Simulation summary

| formula | symmetry | theory | RPA energy relative to competing phases [meV atom⁻¹] |
|---|---|---|---|
| Zn3InNS3 | R3m | the RPA on the rivals' mixture (on r2SCAN's orbitals) | 45 |
| monoclinic ScGaAlN3 | Cc | the RPA on the rivals' mixture (on r2SCAN's orbitals) | 152 |
| monoclinic GaAlP2 | Cm | the RPA on the rivals' mixture (on r2SCAN's orbitals) | 179 |
| PHF4 | Cmcm | the RPA on the rivals' mixture (on r2SCAN's orbitals) | 27 |